DFT results

| Crystal | Method | Remark | Dimerization energy per dimer, negative if bound [eV] |
|---|---|---|---|
| gaseous Al(NMe2)3 | ωB97M-V//r2SCAN+rVV10 | only r2SCAN+rVV10 has a lab check's verdict | -2.14 |
| gaseous In(C2H5)3 | ωB97M-V//r2SCAN+rVV10 | only r2SCAN+rVV10 has a lab check's verdict | -0.53 |
| gaseous GaF2(NMe2) | rev-vdW-DF2//r2SCAN+rVV10 | only r2SCAN+rVV10 has a lab check's verdict | -2.40 |